Simulation summary

RPA@r2SCAN run on Cr2IrRh in P4/mmm, #123 (remark: doubtful: the cell and its end members may not have kept one structure) finished: enthalpy of mixing ΔH_mix from the P4/mmm end members CrRh and CrIr = 11.59 meV/atom
MS-PBEl run on Cr4Ir3Rh in I4/mmm, #139 (remark: doubtful: the cell and its end members may not have kept one structure) finished: enthalpy of mixing ΔH_mix from the P4/mmm end members CrRh and CrIr = -4.124 meV/atom